Simulation summary

Crystal	Theory	Remark	log10 of an upper bound on the high-pressure rate constant in s⁻¹ at 200 °C	log10 of an upper bound on the high-pressure rate constant in s⁻¹ at 300 °C	log10 of an upper bound on the high-pressure rate constant in s⁻¹ at 400 °C
gas-phase reaction SeBr2 → SeBr + Br	a collision-limit estimate on PBE0-D3(BJ)	not checked against measurements	-6.3	-2.5	0.2